First-principles data

aqueous [Ru(H2PO4)(H2O)5]²⁺ (octahedral, doublet, ligand bound by 1 phosphoryl O, protonated at phosphoryl O ×2; ligand, in any protonation state: phosphate) was studied in ωB97M-V/SMD//B3LYP-D4 with no outer waters, where its HOMO energy equals -10.202 eV, its LUMO energy (may be a diffuse state) equals -1.520 eV, its continuum solvation energy equals -964.9 kJ/mol and its dipole moment (about the center of mass) equals 14.94 D.